Computed values

According to transition-state theory on HSE06-D3(BJ)//r²SCAN+rVV10, the reaction O-[C4H12NSi]* + Ru(EtCp)(NC4H4) → O-Ru(NC4H4)* + [C4H12NSi]EtCp (Ru(EtCp)(NC4H4) = (ethylcyclopentadienyl)(pyrrolyl)ruthenium) at a full inhibitor layer of bis(dimethylamino)dimethylsilane (bound by SiMe2(NMe2)2 + H* → SiC4H12N* + C2H7N; 2.1 per nm²) on OH-terminated amorphous SiO2 (4.1 OH nm⁻²) (1.45 nm² cell, gas at 10 Pa) (remark: not checked against measurements; a higher saddle may lie on the way; from a constrained structure, not a true saddle; one patch of a glass that a learned potential made; the slab has a lower form; with estimated vibrations) has a log10 of the net rate per site in s⁻¹, ignoring competing reactions (150 °C) of -41.0, a log10 of the net rate per site in s⁻¹, ignoring competing reactions (250 °C) of -33.6 and a log10 of the net rate per site in s⁻¹, ignoring competing reactions (350 °C) of -28.5.